First-principles data

compound & space group & system & functional & remark & total spin moment per cell [μ_B] & maximum local spin moment [μ_B] \\
\hline
Li$_{2}$NbO$_{3}$ & C2/m & cadmium-for-lithium substitution (Cd$_{Li}$) (site 3 of 3), 1 out of 12 & TASK & - & 1.001 & 0.195 \\
Pt2AgSe4 & P2/m & neutral Ag vacancy, 28-atom cell & DFT-r2SCAN & doubtful: the moment doesn't fit the electron count, so bands are partly filled on this k-mesh & 0.750 & 0.180 \\
Ga$_{5}$AlN$_{4}$P$_{2}$ & R3 & neutral interstitial nitrogen (N$_{i}$), 24-site supercell & r2SCAN+D3(BJ)-ATM & - & 1 & 0.374 \\
lead borophosphate & P3$_{1}$21 & neutral lithium interstitial (Li$_{i}$), 24-site supercell & r2SCAN+rVV10 & - & 1 & 0.112 \\